Calculated properties

r²SCAN+rVV10 run on intermetallic CaY₃Al₈ (space group R3m, rhombohedral), -3% biaxial strain parallel to (0001) finished: calculated band gap = 0.00 eV
HSE run on manganese indium tantalum oxide (Mn₂InTaO₆) (space group R3, rhombohedral) finished: net magnetic moment = 0.00 μB per atom
r²SCAN run on cadmium tin zinc telluride (CdSnZn₂Te₄) (space group Ama2, orthorhombic) finished: mean electron effective mass = 0.31 electron masses
r²SCANh run on Cu1 Ga1 P2 Se6 (space group P3̄1c, trigonal) finished: calculated band gap = 1.07 eV
vdW-DF-C09 run on alpha-quartz silicon dioxide finished: mean electron effective mass = 1.23 electron masses [measured: SiO2 (amorphous): electron mass = 0.5 m_e (film, tunnelling effective mass, thermally grown thin oxide, Fowler-Nordheim tunnelling)]
GGA-PBEsol run on ScHOSe (space group P21/m), on the lattice of LuHOSe finished: mean electron effective mass = 1.18 electron masses
HSE run on thallium ytterbium bromide (TlYbBr₃) (space group Pm3̄m, cubic) (remark: doubtful: two programs disagree under PBEsol; 4f levels left out) finished: calculated band gap = 4.37 eV
r²SCAN run on S3 Sb4 Se2 Te1 (space group P3m1, trigonal), uniaxial [11̄00] strain of +1.5% finished: calculated smallest direct gap = 0.595 eV
HSE run on Cd2 Mg1 S1 Se2 (space group Cm, monoclinic) finished: transverse speed of sound in a polycrystal = 1.972 km/s, elastic Debye temperature = 220.4 K
HSE run on intermetallic MnCo₃Fe₂Ni₂ (space group P4̄m2, tetragonal) (remark: not the ground state; doubtful: it includes the strain energy of another functional's geometry) finished: formation energy = -0.01 eV per atom
optB88-vdW run on intermetallic Nb₅Ir₄Pd (space group P4/mmm, tetragonal) finished: density of states within about 0.2 eV of the Fermi level = 0.828 states/eV per atom
r²SCAN run on InGa3BBi5 (space group R3m) finished: density = 7.381 g/cm³, mean distance to the nearest neighbour = 2.663 Å, lattice constant a = 4.426 Å, lattice constant c = 54.89 Å, mean distance from the Bi site to its first shell of neighbours = 2.726 Å
r²SCAN run on FeGa4Al (space group I4/mcm), +2% uniaxial strain along [110] finished: calculated band gap = 0.00 eV
optPBE-vdW run on indium aluminum phosphide (In₃Al₂P₅) (space group R3m, rhombohedral) finished: mean electron effective mass = 0.11 electron masses
r²SCAN run on Ge1 Ir4 Si1 (space group Pmn2₁, orthorhombic) finished: density = 17.37 g/cm³, mean distance to the nearest neighbour = 2.453 Å, lattice constant a = 4.024 Å, lattice constant b = 5.344 Å, lattice constant c = 7.732 Å, mean distance from the Ir site to its 13 nearest neighbours = 2.762 Å
GGA-PBEsol run on Ba1 C2 Co1 O6 (space group R3̄m, rhombohedral) finished: density of states within about 0.2 eV of the Fermi level = 0.460 states/eV per atom, spin polarisation near the Fermi level = -100 %, largest spin moment on one atom = 2.571 μB
DFT-LDA run on intermetallic Hf₃Zr₂In₃ (space group Immm, orthorhombic) (remark: doubtful: it includes the strain energy of another functional's geometry) finished: formation energy = -0.24 eV per atom
HSE run on intermetallic WMoIr₂Co₄ (space group Amm2, orthorhombic) (remark: doubtful) finished: formation energy = -0.06 eV per atom
r²SCAN run on intermetallic AgCuBi (space group I4/mmm, tetragonal), uniaxial [100] strain of -1.2% finished: volume = 20.1 Å³ per atom
HSE run on potassium rhodium selenide (KRhSe₂) (space group R3̄m, rhombohedral), uniaxial [0001] strain of -2% finished: lattice constant a = 3.844 Å, lattice constant c = 21.07 Å, density = 5.541 g/cm³, mean distance to the nearest neighbour = 2.692 Å, shortest distance from Se to its first shell of neighbours = 2.519 Å, longest distance from Se to its first shell of neighbours = 2.519 Å
WC run on rock-salt tungsten monocarbide finished: density of states within about 0.2 eV of the Fermi level = 0.525 states/eV per atom
HSE12s run on intermetallic CoNiAgCu (space group Pmm2, orthorhombic) finished: density of states within about 0.2 eV of the Fermi level = 0.322 states/eV per atom, spin polarisation near the Fermi level = -22.46 %, largest spin moment on one atom = 2.599 μB
HSE run on Cd1 S1 Se1 Zn1 (space group R3m, rhombohedral) finished: volume = 24.3 Å³ per atom
GGA-PBEsol run on Cu2Li2MoO4 (space group C2/m) (remark: without LO-TO splitting) finished: highest zone-center phonon frequency = 598 cm⁻¹